First-principles data

Calculations on Zr₃S₃Se₂Te (space group P3m1, trigonal) with optB86b-vdW yield a volume of 24.4 Å³/atom. Calculations on MgCaSrP₂ (space group Cmc2₁, orthorhombic) with r2SCAN+D3(BJ) (remark: doubtful: it includes the strain energy of another functional's geometry) yield an energy of formation of -1.29 eV/atom. Calculations on rubidium hexabromotellurate (space group I4/m, tetragonal) with GW (G₀W₀@r2SCAN) yield a calculated smallest direct gap of 3.944 eV. With AM05, we obtain for ZrHfY₄N₆ (space group C2/m, monoclinic) (-3.6% biaxial strain in the (001) plane, other dimensions held) a density of states within about 0.4 eV of the Fermi level of 0.177 states/eV per atom. With DFT-LDA, we obtain for Be₂Cd₂S₃Se (space group R3m, rhombohedral) (-0.5% uniaxial strain along [1-100]) a calculated smallest direct gap of 1.436 eV. Calculations on Al₂B₃N₅ (space group R3m, rhombohedral) (-0.75% biaxial strain in the (0001) plane) with DFT (PBEsol) (remark: doubtful) yield a lattice thermal conductivity along the c axis at 300 K of 45.10 W/(m K). Calculations on stannite SnCdAg₂S₄ (on the lattice of Ag2ZnSnS4) with TM yield a calculated smallest direct gap of 0.492 eV. Calculations on Hf3Nb3Pd2 (space group Immm) with r2SCAN meta-GGA yield an energy of formation of -0.21 eV/atom. With PET-OMat-S (machine-learned potential), we obtain for TaRu3Ge2 (space group P4/mmm) (+1.6% uniaxial strain along [001], other dimensions held) a lowest optical phonon at the zone centre (negative if imaginary) of 48.39 cm⁻¹. With HSE06 hybrid DFT, we obtain for CsRbLi2BrCl3 (space group Cm) a calculated smallest direct gap of 5.750 eV. Calculations on Zr₃Sc (space group Pmm2, orthorhombic) with rev-vdW-DF2 yield a volume of 23.0 Å³/atom. With DFT (PBEsol), we obtain for Mo₃Nb₅ (space group P4/mmm, tetragonal) (-2% biaxial strain in the (100) plane) a lowest optical phonon at the zone centre (negative if imaginary) of 56.18 cm⁻¹.